Simulation summary

hexagonal Ca3Au3SnP2 (P-62m, #189) by r²SCAN => magnetization M 0.00 μB per atom
trigonal Rb2CaMg(BO3)2 (P-3m1, #164) by HSE => magnetization M 0.00 μB per atom
orthorhombic SrCu2O3 (Cmmm, #65) by rev-vdW-DF2 => magnetization M 0.00 μB per atom
tetragonal BaAu2O4 (I4_1/a, #88) by r2SCAN+rVV10 => magnetization M 0.00 μB per atom